Fm-3m ZrO2 (110) on top of Pnma YAlO3 (100)
functional: r2SCAN+rVV10
ideal work of separation (W_sep): 2.28 J/m^2
shortest interatomic distance across the interface: 2.11 angstrom
interface dipole barrier: -0.06 eV

Si (001)/TaSi2 interface, with Li segregated at the interface
functional: r2SCAN
interface energy: 1.43 J/m^2

P4/mmm NbRu (111) on top of P-4m2 InGaAs2 (001) [zincblende (100)]
functional: r2SCAN+rVV10
remark: this method failed a lab check: work of separation
ideal work of separation (W_sep): 2.88 J/m^2

F-43m BN (100) on top of C2/c BiVO4 (010)
functional: r2SCAN+rVV10
ideal work of separation (W_sep): 3.93 J/m^2
shortest interatomic distance across the interface: 1.47 angstrom
interface dipole barrier: 2.49 eV

Si (111)/ReSi interface, with Ge segregated at the interface
functional: r2SCAN with HSE06 band edges
remark: this method failed its lab check
Schottky barrier Φn: 0.36 eV
Schottky barrier Φp: 0.76 eV

ZnO (000-1)/YPd3 interface
functional: r2SCAN
interface energy: -0.42 J/m^2

Fm-3m Cs2SnCl6 (110) on top of P2/c Lu2WO6 (001)
functional: r2SCAN+rVV10
ideal work of separation (W_sep): 0.52 J/m^2
shortest interatomic distance across the interface: 2.64 angstrom
interface dipole barrier: -0.98 eV

ZnS (001)/TaIr3 interface
functional: r2SCAN
interface energy: 2.01 J/m^2

I-42d AgInTe2 (001) deposited on P-4m2 HgCdTe2 (001) [zincblende (100)]
functional: r2SCAN+rVV10 with dielectric-dependent hybrid r2SCAN band edges
remark: not checked against measurements
valence band offset (AgInTe2 relative to HgCdTe2): 0.13 eV
conduction band offset (AgInTe2 relative to HgCdTe2): 0.56 eV

R-3m Bi3Se4(0001) on C2/c Bi2Se3O10(110)
functional: r2SCAN+rVV10
shortest interatomic distance across the interface: 2.96 angstrom
interface dipole barrier: -0.08 eV

I-42d ZnGeP2(100) on Cmc21 SrBi2Ta2O9(100)
functional: r2SCAN+rVV10
shortest interatomic distance across the interface: 1.80 angstrom
interface dipole barrier: -0.76 eV

Fddd TiSi2 (001)/P4/nmm LaOF (101) Schottky contact
functional: r2SCAN+rVV10 with HSE06 band edges
remark: this method failed a lab check: a barrier's change between two metals on one substrate
Schottky barrier Φn: 2.76 eV
Schottky barrier Φp: 3.63 eV